loss of one H atom from adsorbed SiH2(CH3)2 to the Ni(111) surface, leaving SiH(CH3)2* and H* / RPBE//rev-vdW-DF2 (remark: it probably has a faster way to split; no saddle was found on the path) / E_max of the proposed path vs. gas-phase reactant 0.23 eV